Mo₂IrAg₂Pt₃ [Pmm2]; r2SCAN; mass density: 15.92 g/cm^3; mean NN distance: 2.754 Å; unit cell dimension a: 2.754 Å; b: 4.552 Å; c lattice constant: 9.860 Å; average nearest-neighbor distance at the 12-coordinate Ag site: 2.798 Å
Cd₃Sn₂SeTe₄ [R3m]; r2SCAN; mass density: 6.748 g/cm^3; mean NN distance: 3.034 Å; unit cell dimension a: 4.331 Å; c lattice constant: 52.90 Å; average nearest-neighbor distance at the 6-coordinate Cd site: 3.011 Å
CsLiIn₄Bi₂ [P3m1]; r2SCAN; mass density: 6.199 g/cm^3; mean NN distance: 3.081 Å; unit cell dimension a: 5.359 Å; c lattice constant: 10.96 Å; average In-site bond length (first coordination sphere): 3.349 Å
cubic perovskite KNbO₃, +0.5% uniaxial strain along [001]; HSE06; mass density: 4.725 g/cm^3; mean NN distance: 2.155 Å; shortest O nearest-neighbour distance: 1.988 Å; longest center-to-vertex distance in the O coordination polyhedron: 2.000 Å; ⟨ε⊥⟩: -0.080 % [experimental value: unstrained KNbO3 (cubic perovskite, Pm-3m): density = 4.634 g/cm³ (calculated from crystal structure)]
Zr₃NbTa₆Si₈ [P1]; PBEsol; mass density: 9.636 g/cm^3; mean NN distance: 2.544 Å; unit cell dimension a: 6.638 Å; b: 6.789 Å; c lattice constant: 6.795 Å; average nearest-neighbor distance at the 7-coordinate Nb site: 2.787 Å
Ir₅Pt₃Ni₂ [Cm], Cm order with 48% unlike pairs; r2SCAN; mass density: 19.90 g/cm^3; mean NN distance: 2.612 Å; unit cell dimension a: 21.73 Å; b: 2.719 Å; c lattice constant: 4.710 Å; interaxial angle β in the conventional cell: 93.91 °
CaYCo2Al [Imm2]; r2SCAN; mass density: 4.891 g/cm^3; mean NN distance: 2.580 Å; unit cell dimension a: 3.916 Å; b: 5.410 Å; c lattice constant: 8.775 Å; average nearest-neighbor distance at the 4-coordinate Al site: 2.496 Å
Hf [R-3m]; r2SCAN; mass density: 13.28 g/cm^3; mean NN distance: 3.130 Å; unit cell dimension a: 3.184 Å; c lattice constant: 22.88 Å; average nearest-neighbor distance at the 12-coordinate Hf site: 3.161 Å [experimental value: Hf (α, hexagonal, P63/mmc): density = 13.31 g/cm³ (293 K)]
Mo4TiSTe9 [Cm]; r²SCAN+rVV10; mass density: 6.997 g/cm^3; mean NN distance: 2.647 Å; unit cell dimension a: 23.27 Å; b: 3.521 Å; c lattice constant: 9.403 Å; interaxial angle β in the conventional cell: 96.60 °
BaCa₂Al₂Ga₂ [R-3m]; r2SCAN; mass density: 3.573 g/cm^3; mean NN distance: 2.892 Å; unit cell dimension a: 4.560 Å; c lattice constant: 31.82 Å; average nearest-neighbor distance at the 3-coordinate Al site: 2.644 Å
CH₃N₃O₂Se [P-1]; HSE06+D3; mass density: 2.313 g/cm^3; mean NN distance: 1.267 Å; unit cell dimension a: 5.804 Å; b: 6.061 Å; c lattice constant: 7.812 Å; average nearest-neighbor distance at the 2-coordinate Se site: 1.610 Å
Co4SSe3 [Pmn21]; r2SCAN; mass density: 6.701 g/cm^3; mean NN distance: 2.167 Å; unit cell dimension a: 6.846 Å; b: 6.043 Å; c lattice constant: 6.046 Å; average nearest-neighbor distance at the 4-coordinate Co site: 2.237 Å
PdCu2Li2 [R-3m]; r2SCAN; mass density: 6.639 g/cm^3; mean NN distance: 2.505 Å; unit cell dimension a: 4.090 Å; c lattice constant: 12.81 Å; average nearest-neighbor distance at the 14-coordinate Li site: 2.693 Å
Rb₂Hg₃Pb₂S₈ [P-1]; r2SCAN; mass density: 5.367 g/cm^3; mean NN distance: 2.586 Å; unit cell dimension a: 6.939 Å; b: 8.018 Å; c lattice constant: 9.133 Å; average nearest-neighbor distance at the 4-coordinate Pb site: 2.517 Å
Mn₇Fe₂O₆ [C2/m]; r2SCAN; mass density: 5.592 g/cm^3; mean NN distance: 2.018 Å; unit cell dimension a: 17.59 Å; b: 2.847 Å; c lattice constant: 7.362 Å; interaxial angle β in the conventional cell: 107.4 °
Mn3Fe3Co2Ni4 [P2/m]; PBEsol; mass density: 8.384 g/cm^3; mean NN distance: 2.426 Å; unit cell dimension a: 6.633 Å; b: 2.729 Å; c lattice constant: 8.191 Å; interaxial angle β in the conventional cell: 113.8 °